crystal & symmetry & method & remark & result \\
\hline
AuCd2InSe4 & Cm & DFT (PBEsol) & - & volume 27.4 Å³ per atom \\
Nb$_4$Cr & I4/m & optB88-vdW & - & theoretical band gap 0.00 eV \\
BaCrPO$_6$ & P312 & DFT (PBEsol) & without LO-TO splitting & top optical phonon 764 cm⁻¹ \\
LaAgGa & P6$_3$/mmc & PET-OMat-S (machine-learned potential) & - & shear modulus (Hill average) 22.25 GPa; Young's modulus (Hill average) 58.91 GPa; elastic constant C11 118.7 GPa; elastic constant C12 53.30 GPa; elastic constant C13 37.48 GPa; elastic constant C33 55.10 GPa \\